Formula & Space group & Method & Heat of formation [eV atom⁻¹] \\
\hline
Lu$_3$HfCu$_4$Sn$_4$ & P$\bar{4}$3m & DFT (r2SCAN) & -0.53 \\